We ran PBE0@PBE on ZrSiC2 (space group R3m) (at 20 GPa) and found that its calculated bandgap energy is 2.33 eV.
We ran GW (G0W0@PBE) on SiSn (space group P$\bar{6}$m2) and found that its calculated bandgap energy is 0.51 eV.
We ran HSE06@PBE on AlB$_{2}$P$_{2}$As (space group I$\bar{4}$m2) and found that its calculated bandgap energy is 1.27 eV.
We ran HSE06@PBE on Cd$_{2}$HgS$_{3}$ (space group Imm2) and found that its calculated bandgap energy is 1.45 eV.
We ran WC on rock-salt CaO (space group Fm-3m) (at 10 GPa) and found that its calculated bandgap energy is 3.50 eV. In the lab, CaO (NaCl type, Fm-3m) at ambient pressure shows a band gap of 7.0 eV (approximate value).
When B1 barium telluride (-2% biaxial strain in the (001) plane) is calculated with HSEsol, the calculated bandgap energy is 2.08 eV.
We ran PBE0@PBE on GaBP2 (space group R3m) (+3% biaxial strain in the (0001) plane, other dimensions held) and found that its calculated bandgap energy is 2.04 eV.
We ran GW (G0W0@PBE) on carbon (space group Fd$\bar{3}$m) (+1.6% uniaxial strain along [001]) and found that its calculated bandgap energy is 5.24 eV. Experiment gives unstrained C (diamond, Fd-3m) a band gap of 5.4 eV (0 K).
We ran HSE06@PBE on potassium phosphide (space group Fm$\bar{3}$m) and found that its calculated bandgap energy is 1.69 eV.
When B1 magnesium selenide (at 4.5 GPa) is calculated with PBEsol, the calculated bandgap energy is 1.86 eV. In the lab, MgSe (zinc blende, F-43m) at ambient pressure shows a band gap of 4.05 eV (300 K).
When BAlP2 (space group P-4m2) is calculated with GLLB-SC, the calculated bandgap energy is 1.20 eV.
We ran r2SCAN+D3(BJ) on wurtzite AlN (space group P63mc) and found that its calculated bandgap energy is 4.91 eV. Experimentally, it has a band gap of 6.3 eV (hexagonal).
When Cu2MoRu (space group P4/mmm) is calculated with PBEsol, the calculated bandgap energy is 0.00 eV.
When Na4Mg3ZnAs4 (space group I-42m) is calculated with PBE0@PBE, the calculated bandgap energy is 2.14 eV.
We ran GW (G0W0@PBE) on half-Heusler HfPdSn and found that its calculated bandgap energy is 0.70 eV.
We ran PBE+D3 on sphalerite (zinc(II) sulfide) and found that its calculated bandgap energy is 2.43 eV. Experiment gives it a band gap of 3.7 eV (zinc blende).